At the hybrid DFT (HSE06) level, a neutral Y interstitial in Ca-Y-Cu compound CaY2Cu (P4/mmm) (supercell size: 32 atoms) shows a density of states N(E) averaged over approximately EF ± 0.4 eV of 0.824 states/eV per atom. According to DFT (PBEsol), an In-on-Ge substitution in CrRuFeGe (chromium ruthenium iron germanide) (R3m) (site fraction 1/8) (remark: doubtful) has a total spin magnetic moment of the cell of 0.165 μB and a largest on-site spin moment of 2.027 μB. At the HSEsol+SOC level, the Pt-Cu-Ag compound Pt4CuAg (I-4m2) (remark: doubtful) shows a density of states N(E) averaged over approximately EF ± 0.4 eV of 0.319 states/eV per atom. At the DFT-LDA level, Pd substituting for Co in Co2ZrSi2 (I4/mmm) (1 in 10) (remark: doubtful: it includes the strain energy of another functional's geometry) shows a substitutional energy of 0.45 eV.